Computed values

formula; space group; theory; result
trigonal Ag1 Ir1 O6 Pd1; P-31c, no. 163; r2SCAN meta-GGA; "spontaneous magnetization 0.21 T; spin polarization at EF 41 %"
monoclinic Np1 O8 Pb2 Te1; P21/c, no. 14; r2SCAN meta-GGA; spontaneous magnetization 0.066 T
rhombohedral C4 Ni1 S8 Ta8; R-3m, no. 166; r2SCAN meta-GGA; "spontaneous magnetization 0.060 T; spin polarization at EF -5 %"
rhombohedral Am1 Fr1 N3 O11; R-3c, no. 167; r2SCAN meta-GGA; spontaneous magnetization 0.13 T
tetragonal Ba5 Sr4; I4/mmm, no. 139; r2SCAN meta-GGA; "spontaneous magnetization 0.015 T; spin polarization at EF -1 %"
Y6Ru2Bi; Immm; r2SCAN meta-GGA; "spontaneous magnetization 0.020 T; spin polarization at EF -8 %"
La6AgTe8; R-3; r2SCAN+rVV10; "spontaneous magnetization 0.016 T; spin polarization at EF -9 %"
orthorhombic Co10 Hf1 La1; Pmmm, no. 47; r2SCAN meta-GGA; "spontaneous magnetization 1.06 T; spin polarization at EF -57 %"
monoclinic C2 Cd1 K1 O6; C2/c, no. 15; r2SCAN meta-GGA; "spontaneous magnetization 0.084 T; spin polarization at EF -100 %"
monoclinic Ce1 La5 P6; C2/m, no. 12; r2SCAN+rVV10; "spontaneous magnetization 0.028 T; spin polarization at EF 79 %"
rhombohedral Ag1 Cl6 Cu2 Ni1; R-3, no. 148; r2SCAN+U; "spontaneous magnetization 0.055 T; spin polarization at EF 100 %"
monoclinic Cr1 K3 Pu2 Se6; C2/m, no. 12; r2SCAN+rVV10; spontaneous magnetization 0.45 T
rhombohedral Gd6 Np1 O12; R-3, no. 148; r2SCAN+U; spontaneous magnetization 0.042 T
orthorhombic Ag1 S3 Tl1 U1; Cmcm, no. 63; r2SCAN+rVV10; spontaneous magnetization 0.16 T
rhombohedral Be2 Cr1 F8 Tl1; R-3, no. 148; r2SCAN+U; spontaneous magnetization 0.22 T
orthorhombic Ga6 Hf1 Ni6; Immm, no. 71; r2SCAN meta-GGA; "spontaneous magnetization 0.076 T; spin polarization at EF 25 %"
tetragonal Cu2 Fe3 O8 Se2 Sr4; I4/mmm, no. 139; r2SCAN meta-GGA; "spontaneous magnetization 0.019 T; spin polarization at EF -9 %"
Co4Pt5; I4/mmm; r2SCAN meta-GGA; "spontaneous magnetization 0.90 T; spin polarization at EF -39 %"
Tl2PbNi2O6; C2/m; r2SCAN+U; "spontaneous magnetization 0.21 T; spin polarization at EF -5 %"
trigonal Cr1 H8 Mg2 Sr1; P-3m1, no. 164; r2SCAN meta-GGA; "spontaneous magnetization 0.19 T; spin polarization at EF -100 %"
trigonal Eu2 I2 Te1; P-3m1, no. 164; r2SCAN+rVV10; spontaneous magnetization 0.82 T
HfZrAu4; P4/mmm; r2SCAN meta-GGA; "spontaneous magnetization 0.019 T; spin polarization at EF 1 %"
tetragonal C1 Cr2 Np1 Si2; P4/mmm, no. 123; r2SCAN meta-GGA; "spontaneous magnetization 0.99 T; spin polarization at EF 19 %"
orthorhombic Ir1 Mg2 O8 Rh1; Cmmm, no. 65; r2SCAN meta-GGA; "spontaneous magnetization 0.18 T; spin polarization at EF 66 %"
rhombohedral Eu1 O24 P6 Zr4; R-3, no. 148; r2SCAN meta-GGA; spontaneous magnetization 0.16 T
orthorhombic Eu1 K2 Mg1 Sb2; Pmc21, no. 26; r2SCAN+rVV10; spontaneous magnetization 0.42 T
rhombohedral Ca1 F12 Fr2 Zn3; R-3m, no. 166; r2SCAN meta-GGA; "spontaneous magnetization 0.079 T; spin polarization at EF -100 %"
Eu3Ga2As4; C2/c; r2SCAN+rVV10; "spontaneous magnetization 1.08 T; spin polarization at EF 100 %"
rhombohedral Cr8 Cu3 In1 S16; R3m, no. 160; r2SCAN meta-GGA; "spontaneous magnetization 0.52 T; spin polarization at EF 93 %"
cubic Al1 Cr3; Fm-3m, no. 225; r2SCAN meta-GGA; spontaneous magnetization 0.65 T
monoclinic Ca2 O6 Sc1 U1; P21/c, no. 14; r2SCAN+U; spontaneous magnetization 0.087 T
triclinic F13 K2; P-1, no. 2; r2SCAN meta-GGA; spontaneous magnetization 0.049 T